Calculated properties

A Ga atom (bonded to 4 O; 2.70 Å from the defect) at an O vacancy holding one H (charge +1; as H on metal; the missing O was bonded to 2 Ga and 1 Zn; nearest metals Ga at 1.6 Å, Zn at 2.6 Å, Ga at 2.7 Å, Ga at 2.9 Å and Ga at 3.1 Å) in amorphous phase of In-Ga-Zn-O with 1:2:1 cation stoichiometry was studied in HSE06 on r²SCAN geometries (remark: such values missed their lab check; a learned potential made the glass), where its gallium-71 quadrupolar coupling C_Q equals 29.1 MHz. A neutral Si atom on Sb's site in clean InSb (110) (1.80 nm² cell) was studied in RPBE//r²SCAN+rVV10 (remark: r2SCAN+rVV10 missed its lab check), where its segregation energy from the 6th layer to the outermost layer, negative when segregation is favoured equals 0.55 eV, its segregation energy, 6th atomic layer → 2nd atomic layer (negative = favourable) equals 0.06 eV, its subsurface segregation energy from layer 6 to layer 3, negative if favored equals 0.09 eV and its ΔE(6→4), negative when favorable equals 0.01 eV. One excess Pd atom in trinickel silicide (Pm-3m) (having taken the site of one Ni, which it pushed off) was studied in r2SCAN meta-GGA, where its Bader charge on Pd equals -0.41 e, its μ(Pd) equals 0.01 μ_B, its V_rel equals 23.6 Å³, its minimum Pd-Ni distance equals 2.54 Å and its minimum Pd-Si distance equals 2.55 Å. Within HSE06 hybrid DFT, cadmium on the yttrium site (Cd_Y) in Y3Al5O12 garnet is found to have a closest cadmium–oxygen distance, charge state 0 of 2.30 Å, an off-center distance of the Cd dopant, charge state 0 of 0.02 Å, a closest cadmium–oxygen distance, charge state -1 of 2.34 Å and an off-center distance of the Cd dopant, charge state -1 of 0.00 Å. Within r2SCAN meta-GGA, an O atom (bonded to 1 In, 1 Ga and 1 Zn; 2.76 Å from the defect) at an O vacancy holding two H (charge 0; as two H on metals; the missing O was bonded to 1 In, 1 Ga and 2 Zn; nearest metals Ga at 1.6 Å, Zn at 1.9 Å, In at 2.5 Å, Zn at 2.7 Å and Zn at 3.4 Å) in amorphous phase of In-Ga-Zn-O with 4:2:3 cation stoichiometry (remark: not checked against measurements; a learned potential made the glass; with the core hole its sign may differ) is found to have an initial-state contribution to the O 1s binding energy shift from the average over O atoms in the defect-free film of 0.22 eV and an O 1s binding energy shift without final-state effects, relative to the same atom in the absence of the defect of -0.05 eV. a-GaZnO (Ga:Zn = 1:2) (defect-free) was studied in r²SCAN ΔSCF (remark: such values missed their lab check; a learned potential made the glass), where its shift of the mean BE(O 1s) − BE(Zn 2p) versus crystalline ZnO, maximum over 7 quenched samples equals -0.10 eV and its between-sample variability (1 s.d.) of the shift in the mean O 1s binding energy referenced to Zn 2p, for 7 quenched samples equals 0.08 eV. the second transition state in the aqueous cleavage of the Si-Si bond of SiF3-SiH2CH3 (a cluster model of carbon-doped silicon) by OH⁻ (3 further explicit waters, etchant at 1 mol/L, associative path; at this point: Si-Si breaks) was studied in B3LYP-D4/C-PCM, where its Si–Si distance to the leaving group equals 3.422 Å and its absolute value of the imaginary frequency equals 106 cm-1. Within RPBE, W replacing Si at the coincidence-lattice interface between Si-terminated CoSi2(111) and Ta-terminated TaN(0001) in the WC structure (one solute atom per 0.86 nm², matched at 7:12 surface cells, rotated by 10.9°, TaN strained by -2.2% and -2.2%) (remark: the same calculation in r2SCAN missed its lab check; an idealized interface, with no sites tried inside the TaN; may depend strongly on the coverage; the conductor would break within itself first) is found to have a Rice-Wang change in work of separation per solute atom, solute on the CoSi2 fracture surface (negative if embrittling) of 0.09 eV. Within DFT (PBEsol), tetragonal (P42/nmc) HfO2 with C on 1.56% of the anion sites and compensating vacancies on 1.56% of the O sites (stress-free, Hf32CO62 cell) (remark: the same calculation in r2SCAN+rVV10 missed its lab check; the tetragonal cell is distorted, and is tetragonal only on average; the cell is held, and may deform if free; functionals disagree widely) is found to have an orientationally averaged static dielectric constant, clamped cell of 45.4, a smallest principal component of the clamped static dielectric tensor of 20.1, an intermediate principal component of the static permittivity tensor (clamped) of 52.2 and a highest principal static k value at fixed strain of 63.7. A Hf atom (in C4H12HfN2; bonded to 2 N, and to 3 O of the surface) of the adsorbed product of the step O-H* + O-Hf(NMe2)3* → (O)2Hf(NMe2)2* + HNMe2 (earlier: Hf(NMe2)4 binds at O-H and loses NMe2 as HNMe2) on amorphous Ta2O5 surface at a coverage of 4.7 OH per nm² (coverage 0.79 per nm²) was studied in PBEsol ΔSCF on r²SCAN+rVV10 geometries (remark: its lab check passed, but had no case like this; one small patch, and a learned potential made the glass; the surface is metastable, as it has a lower form; its calibration, in a metal, may not carry over; the product may have lower forms; less sure for a transition metal in a compound), where its Hf 4f7/2 core ionization energy (relative to the vacuum level of the surface with no adsorbate, calibrated using one experimental peak) equals 20.18 eV. Zn2SnO4 (P4122) with 12.5% Ta substitution for Sn (1.5×10²¹ cm⁻³) (periodic array of neutral dopants, at the undoped r2SCAN lattice, no spin-orbit coupling) was studied in r2SCAN meta-GGA (remark: not checked against measurements), where its host-core-aligned shift of the valence band maximum (VBM) with doping equals -0.076 eV, its spectral weight retained by the valence band edge equals 97 %, its fraction of the valence band edge state on tantalum equals 0.1 %, its host-core-aligned shift of the conduction band minimum (CBM) with doping equals 0.079 eV, its unfolded weight at the conduction band edge Ec equals 97 % and its Ta-projected weight of the conduction-band edge equals 1.0 %. Within ωB97X-D3(BJ), gaseous W(NH2NH)(CH3)5 is found to have a permanent dipole moment of 4.27 D. Within r²SCAN+rVV10//rev-vdW-DF2, the reaction Al(acac)I2* → Al(acac)I* + I* on Al/Cu-terminated η2-CuAl(001) (axes b < c < a) (acac: acetylacetonate) (remark: this method puts whole depositions too far uphill) is found to have a reaction energy with each species adsorbed separately of -0.58 eV. An In atom (bonded to 5 O; 3.99 Å from the defect) at an O vacancy holding one H (charge +1; as H on metal; the missing O was bonded to 1 Ga and 3 Zn; nearest metals Zn at 1.6 Å, Ga at 2.3 Å, Zn at 2.5 Å, Ga at 3.0 Å and Zn at 3.2 Å) in amorphous phase of In-Ga-Zn-O with 1:3:6 cation stoichiometry was studied in r2SCAN meta-GGA (remark: not checked against measurements; a learned potential made the glass; without the cell's charged background, about 0.2 eV higher per unit of positive charge; with the core hole its sign may differ), where its initial-state contribution to the In 1s binding energy shift from the average over In atoms in the defect-free film equals 0.45 eV and its In 1s binding energy shift without final-state effects, relative to the same atom in the absence of the defect equals 0.24 eV. Within rev-vdW-DF2, the band of the Ge-O stretch of OH bonded to Ge (4 modes per cell) at the reacting site before the step O-H* + SiMe3(NMe2) → O-SiMe3* + HNMe2 on OH/H-terminated Ge(100)-(2×1) (one of each per dimer, all OH on the same side of the dimer row) (1.3 nm² cell) is found to have an average length of the stretching bonds of 1.828 Å. the aqueous cleavage of the Si-Si bond of SiH3-SiH3 (a cluster model of silicon) by HF (no further explicit waters, etchant at 1 mol/L, direct path with no adduct) was studied in ωB97M-V/SMD//B3LYP-D4 (remark: this method missed its lab check), where its ΔEel(separated reactants → reactant complex) equals -4.3 kJ/mol, its electronic energy of the transition state relative to the separated reactants (Si-F forms, Si-Si breaks and H transfer) equals 160.6 kJ/mol and its electronic energy of the post-reaction complex with respect to the separated reactants equals -119.4 kJ/mol.